Simulation summary

Cd2HgTe3, (010) film, about 14 Å thick ({110} on the underlying cubic axes), with S for the outermost Te | HISS | E_vac − E_CBM: 4.26 eV
HfS2Cl2 (C2/m), sheet, 2 layers | MS2 | E_vac − E_CBM: 4.36 eV
AlCl3, nanosheet | DFT-LDA | E_vac − E_CBM: 2.65 eV
alpha-OsP4, (010) surface plane, 4.7 Å thick | r²SCAN | E_vac − E_CBM: 5.07 eV
F4MgMn (C2/c), (001) surface plane, 5.5 Å thick | vdW-DF2 | E_vac − E_CBM: 4.07 eV
Ca2Cl2S (R-3m), nanosheet, thickness 1 layer | TASK | E_vac − E_CBM: 2.29 eV
CdCu2S3SeSi (Cm), (010) surface plane, 3.9 Å thick | HISS | E_vac − E_CBM: 3.47 eV
AsF5ORb2 (I4mm), (100) surface plane, 8.9 Å thick | r2SCAN+D3(BJ) | E_vac − E_CBM: 2.39 eV
Pb3Se4Sn2Te (R3m), (11-20) surface plane, 6.5 Å thick | GGA-PBEsol | E_vac − E_CBM: 4.06 eV
In2SeS, sheet | r²SCAN | E_vac − E_CBM: 4.33 eV
Cu2Li2S4Ti (I-42m), (001) surface plane, 5.6 Å thick | r²SCAN | E_vac − E_CBM: 2.01 eV
ordered Hg0.5Zn0.5Te (Pna21), (100) surface plane, 3.8 Å thick | r²SCAN | E_vac − E_CBM: 3.66 eV
CuKTe, thin film exposing the (11-20) face, slab thickness of about 11 Å, indexed in the ordered cell, K atoms nearest the surface replaced with Rb | GGA-PBEsol | E_vac − E_CBM: 2.42 eV
Mg3Se2Te (Cc), (010) surface, 19.4 Å film | HISS | E_vac − E_CBM: 3.20 eV
ordered In0.5Ga1.5NSb (Cm), (010) surface plane, 7.6 Å thick | HSE | E_vac − E_CBM: 3.84 eV
Cs3GaF6 (R-3), (11-20) surface, 13.4 Å film | r²SCAN | E_vac − E_CBM: 0.98 eV
MgS (P42/mnm), (001) surface plane, 10.2 Å thick | GGA-PBEsol | E_vac − E_CBM: 3.00 eV
CoC4N2H8O4 (C2/m), sheet, 2 layers | r2SCAN+rVV10 | E_vac − E_CBM: 3.53 eV
ordered In0.25Ga0.75P0.25As0.75 (R3m), (11-20) surface plane, 8.1 Å thick | HSE | E_vac − E_CBM: 3.72 eV
O2Zr, thin film exposing the (001) face, approximately 8 Å thick, with Se on the outermost O sites | SCAN | E_vac − E_CBM: 5.06 eV
ordered In0.4Al0.6P0.4As0.6 (Imm2), (100) surface plane, 8.1 Å thick | TASK | E_vac − E_CBM: 3.53 eV
BrINbSe2 (P-1), nanosheet, thickness 1 layer | HSE12s | E_vac − E_CBM: 3.88 eV
AgLaSe3Sr (P21/m), (100) surface plane, 15.3 Å thick | HISS+SOC | E_vac − E_CBM: 3.60 eV
ordered K0.4Li0.6Br (C2/m), (010) surface plane, 4.2 Å thick | HSE | E_vac − E_CBM: 1.79 eV